Crystal, Symmetry, Case, Functional, Remark, Result
monoclinic Ag2In3Sn2, "C2/m, No. 12", "(110)-oriented surface, 8.4 Å film", LDA, doubtful, density of states within about 0.2 eV of the Fermi level 0.384 states/eV per atom
orthorhombic TaRu, "Cmmm, No. 65", "(100)-oriented surface, 12.2 Å film", HSE06, -, density of states within about 0.2 eV of the Fermi level 0.655 states/eV per atom
monoclinic Ca2Ir2Al3, "C2/m, No. 12", -, LDA, -, density of states within about 0.2 eV of the Fermi level 0.473 states/eV per atom
rhombohedral Pb2CGe, "R3m, No. 160", -, PBEsol, -, density of states within about 0.2 eV of the Fermi level 0.262 states/eV per atom; mean Fermi velocity 5.629 10⁵ m/s
Hf2ZnN, -, "(11-20) film, about 10 Å thick (on the ordered crystal's own axes), with Mg for the outermost Zn", PBEsol, -, density of states within about 0.2 eV of the Fermi level 0.516 states/eV per atom
monoclinic Li3OsO4, "C2/m, No. 12", "(010)-oriented surface, 5.8 Å film", PBEsol, not the ground state, density of states within about 0.2 eV of the Fermi level 0.388 states/eV per atom; spin polarisation near the Fermi level -14.10 %
rhombohedral Co4PtNi2, "R3m, No. 160", "(11-20)-oriented surface, 6.4 Å film", EV93, -, density of states within about 0.2 eV of the Fermi level 1.095 states/eV per atom; largest spin moment on one atom 1.999 μB
hexagonal La2RhAs2, "P63/mmc, No. 194", "(10-10)-oriented surface, 11.0 Å film", PBEsol, -, density of states within about 0.2 eV of the Fermi level 0.616 states/eV per atom